{"formula": "InGaZnO₄ (indium gallium zinc oxide)", "sg": "P2/m, #10", "case": "Gaᵢ, cation-ordered structure, total magnetic moment 1 μB for q = +2 and 0 μB for q = +1, metastable configuration at q = +1", "xc": "HSE06", "remark": "one charge is never the lowest (negative U); the same atoms are lower as another defect; such values missed their lab check", "energy released on relaxing charge state +2 from the equilibrium geometry of charge state +1 to its own [eV]": 0.87, "S_HR in charge state +2, from the geometry of charge state +1": 19, "effective phonon energy at charge +2, +2/+1 configuration coordinate [meV]": 39, "effective phonon energy at charge +1, +2/+1 configuration coordinate [meV]": 37, "emission FWHM at 0 K for hole capture in charge state +1 [eV]": 0.52}
{"formula": "α-cristobalite SiO2(101) with 4.9 single silanols per nm²", "case": "band of the bend of OH bonded to Si (mixed with the motion of the slab's own bonds; Si-O stretch of OH bonded to Si; the higher in wavenumber of 2 such; 3 modes per cell) at the reacting site before the step O-H* + HfBr4 → O-HfBr3* + HBr, 1.6 nm² cell", "xc": "r2SCAN+rVV10", "weight of the assigned motion in the band [%]": 58}
{"formula": "Cu3Al", "sg": "Pmmn", "case": "0.2 at.% excess Al, with the a axis shorter than b", "xc": "r2SCAN + transition-state theory with r2SCAN vibrations", "remark": "this method missed its lab check on diffusion in compounds; leaves out a mechanism that could be faster; a lower path may exist", "E_a of the net-transport (non-tracer) diffusivity of Al along a at 300 °C [eV]": 1.78, "base-10 logarithm of the net-transport diffusion coefficient of aluminum along [100], as distinct from its tracer value, in cm²/s at 100 °C": -28.2, "base-10 logarithm of the net-transport diffusion coefficient of aluminum along [100], as distinct from its tracer value, in cm²/s at 300 °C": -19.9, "base-10 logarithm of the net-transport diffusion coefficient of aluminum along [100], as distinct from its tracer value, in cm²/s at 400 °C": -17.6, "Arrhenius prefactor of the a-axis net-transport (non-tracer) diffusivity of Al [cm²/s]": 5e-05, "activation volume for net-transport (non-tracer) diffusion of Al along the a axis [atomic volumes]": 0.82}
{"formula": "dissociation of adsorbed C₂H₂ into 2 adsorbed CH on the Si-terminated Mo₅Si₃(110) surface", "xc": "harmonic transition-state theory on optB88-vdW//rev-vdW-DF2", "remark": "the same calculation in rev-vdW-DF2 missed its lab check on barriers", "lg(k_fwd/s⁻¹) at 200 °C": -3.4, "lg(k_fwd/s⁻¹) at 300 °C": -0.5, "lg(k_fwd/s⁻¹) at 400 °C": 1.6, "log10 of the reverse reaction rate per site in s⁻¹ at unit coverages and 300 °C": -0.4, "log10 of the fraction of gas-phase collisions with the surface that lead to reaction at 300 °C": 0.0}
{"formula": "IrH(PF₃)₃* → Ir(PF₃)₃* + H* on Ir(111)", "xc": "r2SCAN+rVV10//rev-vdW-DF2", "remark": "the same calculation in rev-vdW-DF2 missed its lab check", "forward barrier E_a,fwd, referenced to the adsorbed reactant [eV]": 0.04}
{"formula": "Pt at the (10-12)[1-210] symmetric tilt grain boundary in hcp Ru", "case": "substituting for Ru 1.9 Å from the boundary plane, one solute atom per 0.69 nm²", "xc": "r2SCAN", "remark": "this method missed its lab check", "energy change on moving the solute from a substitutional site in bulk Ru to the segregation site [eV]": 0.03}
{"formula": "NiAl", "sg": "Pm-3m", "case": "free-standing 1.07 nm diameter [111] nanowire, 38 atoms per repeat, as Al19Ni19, 300 K, current along the wire, by projection on atomic spheres", "xc": "r2SCAN", "ballistic conductance fraction at undercoordinated sites [%]": 63.0}
{"formula": "Sn at the coincidence interface of Cu(111) with Ta-terminated WC-type TaN(0001)", "case": "one solute atom per 0.66 nm², matched at 4:3 surface cells, rotated by 30°, TaN strained by -0.6% and -0.6%", "xc": "r2SCAN", "remark": "not checked against measurements; an idealized interface, with no sites tried inside the TaN", "energy change on moving the solute from a substitutional site in bulk Cu to the most stable segregation site [eV]": -0.10}
{"formula": "aqueous conversion of [Mn(NH2OH)2(H2O)4]²⁺ (octahedral, sextet, ligand bound by 1 O on N and 1 amine N, protonated at O on N and amine N) to [Mn(NH2OH)2(H2O)4]²⁺ (octahedral, sextet, ligand bound by 2 O on N, protonated at amine N ×2)", "case": "ligand, in any protonation state: hydroxylamine", "xc": "r2SCAN-D4/SMD//B3LYP-D4 with no outer waters", "remark": "not checked against measurements", "ΔG° at 25 °C [kJ mol⁻¹]": 7.4}
{"formula": "bare CoSi2(111), ending in a Si-Co-Si trilayer", "case": "Si atom (in SiH3; bonded to 3 H, and to Co and Si of the surface) of reacted Si2H6 (split into SiH3 (on Co) and SiH3 (on Co and Si)), coverage 0.91 per nm²", "xc": "r2SCAN on r2SCAN+rVV10 geometries", "remark": "other products may be lower", "ground-state Bader charge of Si [e]": 1.82, "q_Bader(Si) with the core hole (hole charge included) [e]": 0.77, "gain in QTAIM electron population of the adsorbate due to the core hole (exaggerates the charge transfer)": 1.09}
{"formula": "Si(100)-(2×1), with one H on each dimer atom", "case": "etch step (*Ge)2(*GeH)SiF + HF(g) → (*Ge)(*GeH)SiF2 + *GeH (HF breaking the Si-Ge back bond; Ge in place of three of the site's Si neighbours), 1.18 nm² cell", "xc": "transition-state theory on rev-vdW-DF2//r2SCAN+rVV10", "remark": "r2SCAN+rVV10 missed its lab check on barriers", "base-10 logarithm of the forward rate per unoccupied site in s⁻¹, from the gas at 1 Torr, 25 °C": -14.5, "base-10 logarithm of the forward rate per unoccupied site in s⁻¹, from the gas at 1 Torr, 250 °C": -7.0, "base-10 logarithm of the forward rate per unoccupied site in s⁻¹, from the gas at 1 Torr, 600 °C": -2.9, "log10 of the rate constant (s⁻¹) from the adsorbed state at 25 °C": -9.8, "log10 of the rate constant (s⁻¹) from the adsorbed state at 250 °C": -0.4, "log10 of the rate constant (s⁻¹) from the adsorbed state at 600 °C": 4.6}
{"formula": "gas-phase negative ion formation via e⁻ + SnCl₃(NH₂) → SnCl₂(NH₂)⁻ + Cl", "xc": "CCSD(T)//ωB97X-D3(BJ)", "remark": "not checked against measurements", "0 K thermochemical limit for the reaction [eV]": 0.19}
{"formula": "Si-Si bond cleavage by aqueous OH⁻ in the Si(OSiH₃)₂(SiH₃)-SiH₃ cluster model of silicon beneath its native oxide", "case": "associative pathway, 3 additional explicit waters, etchant concentration 1 mol/L", "xc": "r2SCAN-D4/SMD//B3LYP-D4", "remark": "this method missed its lab check", "relative Gibbs energy of the pre-reactive complex (25 °C, separated reactants as zero) [kJ mol⁻¹]": 34.0, "Gibbs energy change from the separated reactants to the first intermediate (adduct) at 25 °C [kJ mol⁻¹]": 2.8, "Gibbs free energy of TS2 (Si–Si bond cleavage) relative to the separated reactants at 25 °C [kJ mol⁻¹]": 11.5, "free energy of intermediate 2, with the bond cleaved and a new group on the centre, relative to the isolated reactants at 25 °C [kJ mol⁻¹]": -13.1, "Gibbs free energy change at 25 °C from the isolated reactants to the third transition state (transfer of hydrogen) [kJ mol⁻¹]": -20.0, "Gibbs energy ΔG of the post-reactive complex relative to the reactants at infinite separation (25 °C) [kJ mol⁻¹]": -128.1}
{"formula": "clean C54-TiSi₂(001)", "case": "reaction Si-[C3H9Si]* + Hf(NMe2)4 → Si-Hf(NMe2)3* + [C3H9Si]NMe2* (Hf(NMe2)4 = tetrakis(dimethylamido)hafnium) at a full inhibitor layer of (dimethylamino)trimethylsilane (bound by SiMe3(NMe2) → SiC3H9* + C2H6N*; 1.3 per nm²), 1.57 nm² surface unit cell, gas-phase pressure of 10 Pa", "xc": "transition-state theory on optB88-vdW//r2SCAN+rVV10", "remark": "not checked against measurements; other bonds change too; the slab has a lower form; with estimated vibrations", "log10 of the net turnover frequency in s⁻¹ at 150 °C, neglecting competing reactions": -20.2, "log10 of the net turnover frequency in s⁻¹ at 250 °C, neglecting competing reactions": -17.7, "log10 of the net turnover frequency in s⁻¹ at 350 °C, neglecting competing reactions": -16.0}
{"formula": "wurtzite AlN", "sg": "P63mc", "case": "interstitial O, charge -2, no free-carrier scattering, 1e20 defects/cm³, averaged over directions", "xc": "PBEsol (partly with r2SCAN force constants) + T-matrix and Boltzmann transport", "remark": "the same calculation in r2SCAN missed its lab check on dopants that give free carriers; the defect's scattering is probably a little low", "LTC at 300 K with the defect modelled as massless and altering only the interatomic force constants [W/m·K]": 105}
{"formula": "the gas-phase silylation CuI + SiH4 → Cu(SiH3) + HI", "xc": "PBE0-D3(BJ)//ωB97X-D3(BJ)", "remark": "not checked against measurements; the saddle lies below the separated products", "enthalpy of the singlet transition state relative to the separated reactants at 298 K [kJ mol⁻¹]": 62.9}
{"formula": "non-crystalline In–Ga–Zn oxide with [In]:[Ga]:[Zn] = 2:1:3", "case": "In atom (bonded to 5 O; to 6 O without the defect; 3.71 Å from the defect) at an O vacancy holding one H (charge +1; as H on metal; the missing O was bonded to 1 In and 2 Zn; nearest metals Zn at 2.0 Å, Zn at 2.2 Å, In at 2.5 Å, Zn at 3.0 Å and In at 3.1 Å)", "xc": "HSE06 on r2SCAN geometries", "remark": "such values missed their lab check, which had only other elements; a learned potential made the glass", "C_Q (e²qQ/h) of ¹¹⁵In [MHz]": -191}
{"formula": "Mo (molybdenum)", "case": "diffusion of the Ag_Mo-Va_Mo complex, path: the lowest for long-range travel", "xc": "PBEsol", "remark": "this method missed its lab check", "ΔP_min, lowest principal value of the transition-state elastic dipole tensor less the orientational average of the ground-state one (P > 0 for expansion) [eV]": -3.4, "middle eigenvalue of ΔP = P_saddle − ⟨P_ground state⟩, with ⟨ ⟩ the average over orientations (positive for lattice expansion) [eV]": 0.5, "largest principal value of the saddle-point elastic dipole tensor relative to the orientationally averaged ground-state dipole tensor (positive for lattice expansion) [eV]": 4.1}
{"formula": "wz-GaN with a cation-site Sc concentration of 8.33%", "case": "cell and ions relaxed to zero stress, single Ga₄₄Sc₄N₄₈ SQS cell", "xc": "r2SCAN", "lattice constant a [Å]": 3.212, "c [Å]": 5.199}
{"formula": "SiC (carborundum)", "sg": "P6₃mc, #186", "case": "phosphorus occupying the silicon site at a triple Shockley fault with (5,3) stacking on the (0001) plane, charge state +1 in 4H, measured from its bulk cubic site on whichever side of the polar fault is lower in energy, Zhdanov numbers listed towards the Si-terminated face", "xc": "PBEsol on rescaled r2SCAN geometries (VASP)", "remark": "not checked against measurements; uncertain by about 0.01 eV from the potential step across the fault", "site energy at 0.9 Å from the fault center toward the anion face (cubic stacking) [eV]": 0.162, "relative energy of the site with local hexagonal stacking 1.6 Å from the fault midplane on the cation-face side [eV]": 0.235, "site energy at 3.5 Å from the fault center toward the anion face (cubic stacking) [eV]": 0.096}
{"formula": "Ga+Nb co-substituted Hf₀.₅Zr₀.₅O₂ with the tetragonal P42/nmc structure (cation-site fractions: 12.5% Ga, 12.5% Nb)", "case": "cell and ions relaxed to zero stress, single Hf₁₂Zr₁₂Ga₄Nb₄O₆₄ SQS cell", "xc": "r2SCAN+rVV10", "remark": "the tetragonal cell is distorted, and is tetragonal only on average", "effective coordination number of Nb": 5.3, "mean Nb bond length [Å]": 1.976, "effective coordination number of O": 2.9, "mean O bond length [Å]": 2.073}
{"formula": "Ga-Zn-O in the amorphous phase (Ga:Zn at. ratio 1:1)", "case": "Ga atom (bonded to 4 O; 3.73 Å from the defect) at interstitial H (charge -1; as a hydroxyl; nearest metals Ga at 2.2 Å, Ga at 2.4 Å, Zn at 2.4 Å, Zn at 2.6 Å and Zn at 2.7 Å)", "xc": "LAK on r2SCAN geometries", "remark": "such values missed their lab check; a learned potential made the glass; metals trap two of the electrons, and in HSE06 such forms are almost never as stable as charge +1; includes a lasting rearrangement of the glass", "⁷¹Ga QCC (C_Q) [MHz]": 20.1}
{"formula": "perovskite SrTiO3 with 1 Ba for Sr in 4 formula units", "case": "(001) film clamped to the lattice of SrMoO3, space group Pmm2", "xc": "r2SCAN+rVV10", "remark": "not checked against measurements; for one orientation of the dopants", "deformation energy vs. the unstressed lattice [meV per formula unit]": 6.4, "mean biaxial stress (negative if compressive) [GPa]": 1.9, "biaxial epitaxial strain η (negative = compressive, positive = tensile) [%]": 0.94}
{"formula": "the gas-phase dissociative ionization e⁻ + HfCl(NH2)3 → Hf(NH2)3⁺ + Cl + 2 e⁻", "xc": "PBE0-D3(BJ)//ωB97X-D3(BJ)", "remark": "not checked against measurements", "0 K thermochemical limit for the reaction [eV]": 11.22}